Computed values

At the PBE+U level, V6AgO15 [Cm, no. 8] shows a unit-cell edge length a of 15.87 angstrom, a cell length b of 3.661 angstrom, a c-axis length of 10.29 angstrom and an angle β between the conventional lattice vectors a and c of 111.6 degrees.

At the DFT-PBEsol level, Li5F3Cl2 [R-3m, no. 166] (at 1.5 GPa) shows an average volume per atom of 11.0 Å^3/atom.

At the PBE+D3(BJ) level, Pt3Se4Te2 [P3m1, no. 156] shows an average volume per atom of 21.1 Å^3/atom.

At the DFT-PBEsol level, Cu4BiAs3S4 [Pm, no. 6] (+1.6% biaxial strain in the (001) plane) shows a unit-cell edge length a of 5.499 angstrom, a cell length b of 3.922 angstrom, a c-axis length of 11.32 angstrom, a volumetric mass density of 5.551 g/cm3, an average nearest-neighbor distance ⟨dNN⟩ of 2.303 angstrom and a minimum distance from As to its nearest neighbors of 2.287 angstrom.

According to DFT (LDA), SrFe2ZrO6 [P4/mmm, no. 123] (at 9 GPa) has an average volume per atom of 9.5 Å^3/atom.

According to DFT (LDA), HgBeS2 [P6_3mc, no. 186] has an average volume per atom of 18.7 Å^3/atom.

At the PET-OMat-S (machine-learned potential) level, a two-dimensional structure of Pt2SeTe (on the lattice of Pt2STe) (remark: without LO-TO splitting) shows a highest Γ-point phonon frequency of 191 cm-1.

At the DFT (LDA) level, NiAs-type ZrTe shows a density of states within about 0.2 eV of the Fermi energy of 0.373 states/eV per atom.

At the DFT-PBE level, TaNbVN3 [P3m1, no. 156] (at 8 GPa) shows a density of states within about 0.4 eV of the Fermi energy of 0.292 states/eV per atom.

According to DFT-PBE, InGaPAs [Pmm2, no. 25] has an average volume per atom of 25.0 Å^3/atom.

At the HSE06@PBE level, CsAu3O2 [P-3m1, no. 164] shows a calculated band-gap energy of 2.88 eV.

At the PBE+D3(BJ) level, Sb4SSe2Te3 [Cm] shows an average volume per atom of 28.3 Å^3/atom.